Formula; Space group; Case; Functional; Remark; Result
monoclinic Ti₄Mo(010) surface; P2₁/m; 8.7 Å thick; rev-vdW-DF2; -; work function 4.2 eV
tetragonal ScB₄(100) surface; P4/mbm; 6.9 Å thick; r2SCAN meta-GGA; -; E_surf 2.5 J/m2
monoclinic Pb₄CdTe₅(100) surface; C2/m; 3.9 Å thick; HSE06 hybrid DFT; -; "nearest-neighbor distance averaged over all atoms 2.920 Å; film thickness (nucleus to nucleus) 2.154 Å; separation of the closest pair of atoms 2.893 Å"
hexagonal ZrTiSn; P6̄2m; -; r2SCAN meta-GGA; -; density of states within about 0.2 eV of the Fermi energy 0.612 states/eV per atom
hexagonal TaRu₃(0001) surface; P6₃/mmc; 6.5 Å thick; r2SCAN meta-GGA; -; E_surf 2.5 J/m2
monoclinic MgCdI₄; P2/m; -; rev-vdW-DF2; -; V/N 35 Å^3/atom
rhombohedral Sr₂ScBiO₆; R3̄; barium at the strontium position, 1 of 8 replaced; r²SCAN+SOC; -; "calculated widest band gap in the vicinity of the Fermi level 2.670 eV; calculated energy gap between occupied and unoccupied states 2.670 eV"
Ga2SiGeO6; P31m; -; SCAN+rVV10; -; "reciprocal of the direction-averaged inverse hole effective mass 1.009 m_0; alloy formation enthalpy from the P3̄1m parent compounds GaGeO₃ and GaSiO₃ -13.05 meV per atom"
tetragonal CaNi₂Cu₄; I4/mmm; gold at the nickel position, 1 of 8 replaced; r2SCAN meta-GGA; -; "length of lattice vector a 6.248 Å; unit cell dimension c 4.879 Å; average nearest-neighbor distance at the 10-coordinate dopant site 2.643 Å; ΔV_atom/V_atom 2.479 %"
tetragonal Sc₄Rh₅In; P4/mmm; -; GGA-PBEsol; -; "Hill shear modulus 66.11 GPa; Hill-averaged Young's modulus 174.0 GPa; second-order elastic constant C11 239.1 GPa; second-order elastic constant C12 121.4 GPa; second-order elastic constant C13 111.8 GPa; second-order elastic constant C33 253.3 GPa"
Ca2CdAsBi; Cmc21; (100) surface, 8.9 Å film; GGA-PBEsol; -; E_surf 0.7 J/m2
GaAl4P4As; Imm2; -; GGA-PBEsol; -; ΔEf -0.5 eV/atom
SrMnTeO6; P312; -; HSE06 hybrid DFT; -; "calculated widest band gap in the vicinity of the Fermi level 3.965 eV; calculated energy gap between occupied and unoccupied states 3.965 eV; largest local spin magnetic moment μ_spin 2.765 Bohr magnetons"
tetragonal Mg₄FeRh₅(101) surface; P4/mmm; 9.0 Å thick; r2SCAN meta-GGA; -; "nearest-neighbor distance averaged over all atoms 2.587 Å; film thickness (nucleus to nucleus) 8.346 Å; separation of the closest pair of atoms 2.429 Å"
Cu2Sb2Se5; -; sheet; HISS; -; density of states within about 0.4 eV of the Fermi energy 0.441 states/eV per atom
monoclinic Pd₄AuSn(110) surface; C2/m; 14.2 Å thick; HSE06 hybrid DFT; -; work function 4.7 eV
trigonal CsYCdBr₆; P312; neutral native cesium interstitial, simulation box of 27 atoms; r2SCAN meta-GGA; -; "total spin magnetic moment of the cell 1 Bohr magnetons; largest local spin magnetic moment μ_spin 0.451 Bohr magnetons"
CuCo3Ni2S8; R3m; Cd substituting for Ni (4-fold site), 1 in 4; DFT-LDA; -; density of states within about 0.4 eV of the Fermi energy 0.443 states/eV per atom
monoclinic Sc₄BiSbS₂; C2/c; -; r2SCAN meta-GGA; -; V/N 22 Å^3/atom
tetragonal MgYSn₂(100) surface; I4/mmm; 4.5 Å thick; SCAN+rVV10; doubtful; density of states within about 0.2 eV of the Fermi energy 0.966 states/eV per atom
monoclinic MnCoPt₂Ni₂; P2/m; -; GGA-PBEsol; -; ΔEf -0.1 eV/atom
triclinic GaSe₂; P1̄; nanosheet, 2-layer-thick film; rVV10; -; ionization potential 4.9 eV
rhombohedral Ba₆PtAu₂P; R3; neutral gold vacancy defect (site 2 of 2), simulation box of 40 atoms; HSE06 hybrid DFT; -; density of states within about 0.4 eV of the Fermi energy 0.645 states/eV per atom
tetragonal Ir₄CoAl₅(101) surface; P4/mmm; 11.6 Å thick; HSE06 hybrid DFT; doubtful; work function 4.0 eV